With ωB97M-V//r²SCAN+rVV10, we obtain for adsorption structure of HfI4 on dehydrated a-SiO2 bearing 1.4 free OH nm⁻² and strained, surface-exposed silicon atoms (non-dissociative adsorption, θ = 0.69 nm⁻²) (remark: the same calculation in r2SCAN+rVV10 missed its lab check; one small patch, and a learned potential made the glass; the surface is metastable, as it has a lower form; at best metastable, as a reacted form is lower in r2SCAN+rVV10) an adsorption energy E_ads (negative = exothermic) of -1.33 eV. With CCSD(T)-corrected RPA+rSE//r²SCAN+rVV10, we obtain for pyridine adsorbed on Si(100)-(2×1), with one H on each dimer atom (coverage 0.85 per nm², intact) (remark: not checked against measurements) an adsorption energy E_ads (negative = exothermic) of -0.30 eV.